When the barium thallium tantalum oxide Ba₂TlTaO₆ in Fm3̄m (-0.8% [001] uniaxial strain) is calculated with r²SCANh, the theoretical band gap is 3.82 eV.
We ran DFT (LDA) on Na2Al2S3Te in C2 and found that its theoretical band gap is 3.11 eV.
When Ag2Sc2S3Se in C2 (+2% biaxial strain in the (001) plane, other dimensions held) is calculated with r²SCAN+D3(BJ)-ATM+SOC, the theoretical band gap is 2.01 eV.
When SrBiBS₄ in C2/m ((100) biaxial strain, ε = -1.2%) is calculated with DD-r²SCANH, the theoretical band gap is 2.85 eV.
We ran BEEF-vdW on intermetallic ZrFe₄Au in F4̄3m and found that its theoretical band gap is 0.00 eV.
When intermetallic AgNiCu₂ in Pmm2 is calculated with DFT-PBEsol, the theoretical band gap is 0.00 eV.
We ran DFT-HSE06 on TaVCN in P6₃mc and found that its theoretical band gap is 0.00 eV.
When AgTeO in P1 ((001) biaxial strain, ε = -2%) is calculated with DFT-HSE06, the theoretical band gap is 1.04 eV.
We ran r²SCANh on the osmium ruthenium phosphide OsRuP₄ in P2/m (in the OsRuAs₄ lattice) and found that its theoretical band gap is 1.17 eV.
When Y₂SH₄ in R3̄m is calculated with DFT-HSE06, the theoretical band gap is 1.89 eV.
When TiSi₄C₅ in I4̄ is calculated with GFN1-xTB (tight binding), the theoretical band gap is 1.19 eV.
We ran r²SCAN+D4 on the rubidium silver thorium sulfide Rb₂Ag₂ThS₄ in C2/m and found that its theoretical band gap is 1.92 eV.
When MnInNO in Pmc2₁ is calculated with DFT-HSE06 (remark: not the ground state), the theoretical band gap is 0.00 eV.
When NbTi2Mo3 in Amm2 is calculated with HISS, the theoretical band gap is 0.00 eV.
We ran HISS on intermetallic CaAgZn₂Al in Imm2 and found that its theoretical band gap is 0.00 eV.
We ran DFT-HSE06 on intermetallic MoIrAl in Imma and found that its theoretical band gap is 0.00 eV.